Sb on W's site in amorphous Ni55W45, mean over sites | r²SCAN (remark: a learned potential made the glass) | Bader charge of Sb: -0.11 e | Bader volume of Sb: 18.0 Å³ | magnetic moment of Sb: 0 μB | distance from Sb to its nearest atom: 2.49 Å
diamond-cubic Ge (space group Fd-3m), S on Ge's site next to Sb on Ge's site, at the measured lattice, charge +1, atom: Sb with 3 Ge at 2.61 to 2.62 Å and 1 S at 3.31 Å, part of the defect | r²SCAN | Bader charge of Sb (ground state): 0.03 e
α-cristobalite SiO₂(101) surface with 4.9 single silanol groups per nm², Sb atom (in C2H6OSSb; bonded to O and S, and to O of the surface) of the adsorbed product of the step O-Sb(OEt)2* + H2S → O-Sb(OEt)(SH)* + EtOH (earlier: Sb(OEt)3 binds at O-H and loses OEt as EtOH), 0.61 nm⁻² coverage | r²SCAN on r²SCAN+rVV10 geometries (remark: the product may have lower forms; less sure, as electrons probably drifted into a level that the hole pulls down) | Bader charge of Sb (with the core hole, counting its charge): 2.00 e | adsorbate's gain of Bader electrons with the core hole (which overstates the charge transfer): 0.22
HfN (space group Fm3̄m), one added atom of antimony, on a N site, having kicked out the N atom | r²SCAN | Bader charge of Sb: -1.44 e | magnetic moment of Sb: 0 μB | relaxation volume: 38.7 Å³ | shortest Sb-Hf distance: 2.54 Å | shortest Sb-N distance: 3.15 Å
HfO₂(1̄11) (monoclinic, hydroxylated, 2.3 terminal OH nm⁻² + 2.3 bridging OH nm⁻²), Sb atom (in C4H12N2Sb; bonded to 2 N, and to O of the surface) of the adsorbed product of the step O-H* + Sb(NMe2)3 → O-Sb(NMe2)2* + HNMe2, 0.76 nm⁻² coverage | r²SCAN on r²SCAN+rVV10 geometries (remark: the product may have lower forms) | Bader charge of Sb (ground state): 1.66 e